Simulation summary

When polar orthorhombic (Pca21) HfO<sub>2</sub> with Ce on 6.25% of the cation sites ((001) film, biaxial strain ε = +1%, one Hf<sub>30</sub>Ce<sub>2</sub>O<sub>64</sub> quasirandom cell, lowest-lying unconstrained +P to −P path found, 32 f.u.) is calculated with r2SCAN+rVV10 (remark: not checked against measurements; its saddle is one of uniform reversal), the transition-state energy for polarization switching, relative to the initial polar state is 32.4 meV per formula unit.
We ran DFT-PBEsol on Y,P-codoped polar orthorhombic Hf<sub>0.5</sub>Zr<sub>0.5</sub>O<sub>2</sub> (Pca2₁) with 3.12% Y and 3.12% P on the cation sites (no applied stress, one quasirandom Hf<sub>15</sub>Zr<sub>15</sub>YPO<sub>64</sub> supercell, single-domain homogeneous reversal, Pbcm-mediated, O crossing from one side of the cation planes to the other) (remark: not checked against measurements) and found that its transition-state energy for polarization switching, relative to the initial polar state is 156.7 meV per formula unit, its E<sub>reversed</sub> − E<sub>initial</sub> (dopants fixed in place) is 4.9 meV per formula unit and its c-axis spontaneous polarization, half the polarization change on switching is 73.7 μC/cm².
When Sr/Zr co-substituted wurtzite AlN with cation-site fractions of 8.33% Sr and 8.33% Zr (unstressed, one Al<sub>40</sub>Sr<sub>4</sub>Zr<sub>4</sub>N<sub>48</sub> SQS, uniform polarity inversion across the flat-layer hexagonal state) is calculated with r2SCAN+rVV10 (remark: not checked against measurements), the transition-state energy for polarization switching, relative to the initial polar state is 262.8 meV per formula unit, the E<sub>reversed</sub> − E<sub>initial</sub> (dopants fixed in place) is 25.2 meV per formula unit and the c-axis spontaneous polarization, half the polarization change on switching is 123.1 μC/cm².
When Pca2₁ ZrO<sub>2</sub> ((011) film, biaxial strain ε = 0%, uniform switching, tetragonal pathway) is calculated with DFT (LDA) (remark: not checked against measurements), the transition-state energy for polarization switching, relative to the initial polar state is 41.8 meV per formula unit and the c-axis spontaneous polarization, half the polarization change on switching is 56.4 μC/cm².
When wurtzite AlN with Fe on 4.17% of the cation sites (stress-free, one quasi-random Al46Fe2N48 cell, lowest unconstrained path found for polarization reversal in 48 formula units) is calculated with DFT (LDA) (remark: not checked against measurements), the transition-state energy for polarization switching, relative to the initial polar state is 94.2 meV per formula unit.
When polar orthorhombic (Pca21) ZrO2 with La on 6.25% of the cation sites and W on 3.12% of the cation sites (stress-free, one quasi-random Zr29La2WO64 cell, lowest unconstrained path found for polarization reversal in 32 formula units) is calculated with r2SCAN+rVV10 (remark: not checked against measurements), the transition-state energy for polarization switching, relative to the initial polar state is 14.1 meV per formula unit.
We ran r2SCAN+rVV10 on wurtzite AlN with Be on 8.33% of the cation sites and Zr on 8.33% of the cation sites (stress-free, one quasi-random Al40Be4Zr4N48 cell, lowest unconstrained path found for polarization reversal in 48 formula units) (remark: not checked against measurements) and found that its transition-state energy for polarization switching, relative to the initial polar state is 75.2 meV per formula unit.
When wz-ZnO with a cation-site Ca concentration of 16.7% (zero stress, single Zn<sub>40</sub>Ca<sub>8</sub>O<sub>48</sub> SQS, lowest-energy unconstrained switching path found, 48 f.u. reversed) is calculated with DFT-r2SCAN (remark: not checked against measurements), the transition-state energy for polarization switching, relative to the initial polar state is 45.4 meV per formula unit.
When polar orthorhombic (Pca21) HfO<sub>2</sub> with Ti on 12.5% of the cation sites ((111) layer under equibiaxial strain of +2%, one Hf<sub>28</sub>Ti<sub>4</sub>O<sub>64</sub> special quasi-random cell, domain-wall-free polarization reversal through the tetragonal phase) is calculated with r2SCAN+rVV10 (remark: not checked against measurements; the tetragonal structure is distorted), the transition-state energy for polarization switching, relative to the initial polar state is 54.8 meV per formula unit, the E<sub>reversed</sub> − E<sub>initial</sub> (dopants fixed in place) is 9.6 meV per formula unit, the c-axis spontaneous polarization, half the polarization change on switching is 44.4 μC/cm² and the P<sub>s</sub> (⊥ film plane) is 25.4 μC/cm².
When polar orthorhombic (Pca21) Hf0.5Zr0.5O2 with Zn on 3.12% of the cation sites and W on 3.12% of the cation sites (stress-free, one quasi-random Hf15Zr15ZnWO64 cell, uniform polarization reversal through the tetragonal structure) is calculated with DFT (LDA) (remark: not checked against measurements; the tetragonal structure is no minimum here, so the path may pass by others), the transition-state energy for polarization switching, relative to the initial polar state is 50.0 meV per formula unit, the E<sub>reversed</sub> − E<sub>initial</sub> (dopants fixed in place) is 0.2 meV per formula unit and the c-axis spontaneous polarization, half the polarization change on switching is 56.1 μC/cm².
We ran HSE06 on r2SCAN+rVV10 geometries on polar orthorhombic (Pca21) ZrO2 with Ba on 3.12% of the cation sites and Nb on 6.25% of the cation sites (stress-free, one quasi-random Zr29Nb2BaO64 cell, uniform polarization reversal through the tetragonal structure) (remark: not checked against measurements) and found that its transition-state energy for polarization switching, relative to the initial polar state is 33.3 meV per formula unit.
We ran DFT-PBEsol on Sr/Hf co-substituted wurtzite GaN with cation-site fractions of 8.33% Sr and 8.33% Hf (unstressed, one Ga<sub>40</sub>Sr<sub>4</sub>Hf<sub>4</sub>N<sub>48</sub> SQS, uniform polarity inversion across the flat-layer hexagonal state) (remark: not checked against measurements) and found that its transition-state energy for polarization switching, relative to the initial polar state is 355.4 meV per formula unit, its E<sub>reversed</sub> − E<sub>initial</sub> (dopants fixed in place) is 18.6 meV per formula unit and its c-axis spontaneous polarization, half the polarization change on switching is 123.0 μC/cm².
We ran DFT-PBEsol on wurtzite AlN with Mg on 8.33% of the cation sites and Si on 8.33% of the cation sites ((0001) film at -3% biaxial strain, one quasi-random Al40Mg4Si4N48 cell, lowest unconstrained path found for polarization reversal in 48 formula units) (remark: not checked against measurements) and found that its transition-state energy for polarization switching, relative to the initial polar state is 91.2 meV per formula unit.
When cation-deficient wurtzite AlN with 2.08% of cation sites vacant to compensate Hf on 6.25% of cation sites ((0001)-oriented film at -2% epitaxial strain, biaxial, one Al<sub>44</sub>Hf<sub>3</sub>N<sub>48</sub> special quasirandom structure, uniform switching through the hexagonal layered (h-BN-type) phase) is calculated with r2SCAN+rVV10 (remark: not checked against measurements), the transition-state energy for polarization switching, relative to the initial polar state is 499.7 meV per formula unit, the E<sub>reversed</sub> − E<sub>initial</sub> (dopants fixed in place) is 3.3 meV per formula unit and the c-axis spontaneous polarization, half the polarization change on switching is 138.1 μC/cm².
When Zn/Si co-substituted wurtzite GaN with cation-site fractions of 8.33% Zn and 8.33% Si ((0001) film, biaxial strain ε = 0%, one Ga<sub>40</sub>Zn<sub>4</sub>Si<sub>4</sub>N<sub>48</sub> quasirandom cell, lowest-lying unconstrained +P to −P path found, 48 f.u.) is calculated with DFT-PBEsol (remark: not checked against measurements), the transition-state energy for polarization switching, relative to the initial polar state is 102.7 meV per formula unit.
When polar orthorhombic (Pca21) ZrO<sub>2</sub> with Be on 3.12% of the cation sites and compensating vacancies on 1.56% of the O sites ((001) film, biaxial strain ε = -2%, one Zr<sub>31</sub>BeO<sub>63</sub> quasirandom cell, lowest-lying unconstrained +P to −P path found, 32 f.u.) is calculated with DFT-PBEsol (remark: not checked against measurements), the transition-state energy for polarization switching, relative to the initial polar state is 15.5 meV per formula unit.
We ran DFT-PBEsol on ferroelectric orthorhombic (Pca2_1) HfO<sub>2</sub> with 1.56% uncompensated oxygen vacancies (per O site) ((001) film, 0% biaxial strain, Hf<sub>32</sub>O<sub>63</sub> supercell, uniform polarization reversal via the tetragonal phase) (remark: not checked against measurements) and found that its transition-state energy for polarization switching, relative to the initial polar state is 81.3 meV per formula unit, its E<sub>reversed</sub> − E<sub>initial</sub> (dopants fixed in place) is 0.0 meV per formula unit and its c-axis spontaneous polarization, half the polarization change on switching is 55.1 μC/cm².
We ran DFT-PBEsol on Zn/Ti co-substituted wurtzite AlN with cation-site fractions of 16.7% Zn and 16.7% Ti ((0001)-oriented film at 0% epitaxial strain, biaxial, one Al<sub>32</sub>Zn<sub>8</sub>Ti<sub>8</sub>N<sub>48</sub> special quasirandom structure, uniform switching through the hexagonal layered (h-BN-type) phase) (remark: not checked against measurements) and found that its transition-state energy for polarization switching, relative to the initial polar state is 293.6 meV per formula unit, its E<sub>reversed</sub> − E<sub>initial</sub> (dopants fixed in place) is -2.3 meV per formula unit and its c-axis spontaneous polarization, half the polarization change on switching is 128.0 μC/cm².
When wurtzite GaN with Li on 8.33% of the cation sites and P on 8.33% of the cation sites (stress-free, one quasi-random Ga40Li4P4N48 cell, lowest unconstrained path found for polarization reversal in 48 formula units) is calculated with DFT-r2SCAN (remark: not checked against measurements), the transition-state energy for polarization switching, relative to the initial polar state is 73.2 meV per formula unit.
When wz-GaN with a cation-site Gd concentration of 33.3% ((0001) film, biaxial strain ε = -2%, one Ga<sub>32</sub>Gd<sub>16</sub>N<sub>48</sub> quasirandom cell, lowest-lying unconstrained +P to −P path found, 48 f.u.) is calculated with DFT (LDA) (remark: not checked against measurements), the transition-state energy for polarization switching, relative to the initial polar state is 53.5 meV per formula unit.
We ran r2SCAN+rVV10 on Ba,W-codoped polar orthorhombic ZrO<sub>2</sub> (Pca2₁) with 3.12% Ba and 3.12% W on the cation sites (cell relaxed to zero stress, single Zr<sub>30</sub>BaWO<sub>64</sub> SQS, all units switched together via the tetragonal structure) (remark: not checked against measurements) and found that its transition-state energy for polarization switching, relative to the initial polar state is 29.6 meV per formula unit, its E<sub>reversed</sub> − E<sub>initial</sub> (dopants fixed in place) is -11.8 meV per formula unit and its c-axis spontaneous polarization, half the polarization change on switching is 52.1 μC/cm².
We ran DFT-r2SCAN on La,Nb-codoped polar orthorhombic ZrO<sub>2</sub> (Pca2₁) with 6.25% La and 6.25% Nb on the cation sites ((001)-oriented film at -2% epitaxial strain, biaxial, one Zr<sub>28</sub>La<sub>2</sub>Nb<sub>2</sub>O<sub>64</sub> special quasirandom structure, uniform switching through the Pbcm phase, oxygen ions passing through the cation planes) (remark: not checked against measurements) and found that its transition-state energy for polarization switching, relative to the initial polar state is 109.6 meV per formula unit, its E<sub>reversed</sub> − E<sub>initial</sub> (dopants fixed in place) is 1.3 meV per formula unit and its c-axis spontaneous polarization, half the polarization change on switching is 66.9 μC/cm².
When polar orthorhombic (Pca21) Hf<sub>0.75</sub>Zr<sub>0.25</sub>O<sub>2</sub> with Ca on 3.12% of the cation sites and compensating vacancies on 1.56% of the O sites (zero stress, single Hf<sub>23</sub>Zr<sub>8</sub>CaO<sub>63</sub> SQS cell, homogeneous polarization switching with polar and spacer layers interchanged) is calculated with r2SCAN+rVV10 (remark: not checked against measurements; another path to the same state is lower), the transition-state energy for polarization switching, relative to the initial polar state is 101.4 meV per formula unit.
When Mg/Ge co-substituted wurtzite AlN with cation-site fractions of 12.5% Mg and 12.5% Ge (zero stress, single Al<sub>36</sub>Mg<sub>6</sub>Ge<sub>6</sub>N<sub>48</sub> SQS, lowest-energy unconstrained switching path found, 48 f.u. reversed) is calculated with DFT-r2SCAN (remark: not checked against measurements), the transition-state energy for polarization switching, relative to the initial polar state is 77.8 meV per formula unit.
When Zn/Hf co-substituted wurtzite GaN with cation-site fractions of 8.33% Zn and 8.33% Hf ((0001)-oriented film at -2% epitaxial strain, biaxial, one Ga<sub>40</sub>Zn<sub>4</sub>Hf<sub>4</sub>N<sub>48</sub> special quasirandom structure, uniform switching through the hexagonal layered (h-BN-type) phase) is calculated with r2SCAN+rVV10 (remark: not checked against measurements), the transition-state energy for polarization switching, relative to the initial polar state is 558.0 meV per formula unit, the E<sub>reversed</sub> − E<sub>initial</sub> (dopants fixed in place) is 2.5 meV per formula unit and the c-axis spontaneous polarization, half the polarization change on switching is 136.8 μC/cm².
We ran DFT (LDA) on polar orthorhombic (Pca21) Hf0.25Zr0.75O2 with Si on 6.25% of the cation sites (stress-free, one quasi-random Zr23Hf7Si2O64 cell, uniform polarization reversal with the polar and spacer layers swapping roles) (remark: not checked against measurements; a more distorted form of the stress-free polar phase is lower) and found that its transition-state energy for polarization switching, relative to the initial polar state is 17.7 meV per formula unit, its E<sub>reversed</sub> − E<sub>initial</sub> (dopants fixed in place) is 1.1 meV per formula unit and its c-axis spontaneous polarization, half the polarization change on switching is 43.7 μC/cm².
We ran r2SCAN+rVV10 on polar orthorhombic (Pca21) Hf0.5Zr0.5O2 with Sr on 3.12% of the cation sites and compensating vacancies on 1.56% of the O sites ((001) film at -2% biaxial strain, one quasi-random Zr16Hf15SrO63 cell, lowest unconstrained path found for polarization reversal in 32 formula units) (remark: not checked against measurements) and found that its transition-state energy for polarization switching, relative to the initial polar state is 29.1 meV per formula unit.
We ran DFT (LDA) on polar orthorhombic (Pca21) ZrO2 with V on 12.5% of the cation sites and N on 6.25% of the anion sites (stress-free, one quasi-random Zr28V4O60N4 cell, uniform polarization reversal through the tetragonal structure) (remark: not checked against measurements; the polar phase is strongly distorted; a more distorted form of the stress-free polar phase is lower) and found that its transition-state energy for polarization switching, relative to the initial polar state is 52.8 meV per formula unit, its E<sub>reversed</sub> − E<sub>initial</sub> (dopants fixed in place) is 29.7 meV per formula unit and its c-axis spontaneous polarization, half the polarization change on switching is 45.3 μC/cm².
When wurtzite GaN with Lu on 33.3% of the cation sites ((0001) film at +2% biaxial strain, one quasi-random Ga32Lu16N48 cell, uniform polarization reversal through the layered hexagonal structure) is calculated with r2SCAN+rVV10 (remark: not checked against measurements), the transition-state energy for polarization switching, relative to the initial polar state is 249.7 meV per formula unit, the E<sub>reversed</sub> − E<sub>initial</sub> (dopants fixed in place) is 1.2 meV per formula unit and the c-axis spontaneous polarization, half the polarization change on switching is 100.5 μC/cm².
We ran HSE06 on r2SCAN+rVV10 geometries on cation-deficient wurtzite Zn<sub>0.67</sub>Mg<sub>0.33</sub>O with 4.17% of cation sites vacant to compensate Ge on 4.17% of cation sites (zero stress, single Zn<sub>28</sub>Mg<sub>16</sub>Ge<sub>2</sub>O<sub>48</sub> SQS, lowest-energy unconstrained switching path found, 48 f.u. reversed) (remark: not checked against measurements) and found that its transition-state energy for polarization switching, relative to the initial polar state is 34.1 meV per formula unit.
We ran DFT-r2SCAN on wurtzite GaN with Li on 4.17% of the cation sites and Ti on 8.33% of the cation sites (stress-free, one quasi-random Ga42Ti4Li2N48 cell, uniform polarization reversal through the layered hexagonal structure) (remark: not checked against measurements) and found that its transition-state energy for polarization switching, relative to the initial polar state is 382.5 meV per formula unit, its E<sub>reversed</sub> − E<sub>initial</sub> (dopants fixed in place) is -5.0 meV per formula unit and its c-axis spontaneous polarization, half the polarization change on switching is 131.4 μC/cm².
We ran HSE06 on r2SCAN+rVV10 geometries on Se-substituted polar orthorhombic HfO<sub>2</sub> (Pca2_1) with Se on 3.12% of the anion sites (Hf<sub>32</sub>O<sub>62</sub>Se<sub>2</sub> cell at zero stress, coherent polarization reversal in which polar layers become spacers and vice versa) (remark: not checked against measurements; may be too low, as this method's own top may lie elsewhere) and found that its transition-state energy for polarization switching, relative to the initial polar state is 48.7 meV per formula unit.